RbHS in Cmcm, at 3 gigapascals / r2SCAN / volume: 21.6 Å³/atom
Sr2CrNbO6 in C2/m, uniaxial strain ∥ [010]: +2% / r2SCAN (remark: not the ground state) / volume: 12.4 Å³/atom
tetragonal CHN, at 1.5 gigapascals / LDA / volume: 9.7 Å³/atom
Mo2Pb3Sb in Fmm2 / PET-OMat-S (machine-learned potential) / volume: 22.7 Å³/atom
AgCu3 in Cmmm / LDA / volume: 12.4 Å³/atom
cubic perovskite CsMgCl3 / PET-OMAD-S (machine-learned potential) / volume: 25.4 Å³/atom
ZrTi3N2S2 in P3m1 / revTPSS / volume: 12.8 Å³/atom
ordered Cd0.5Zn0.5O in P-4m2 / r2SCAN-L / volume: 14.1 Å³/atom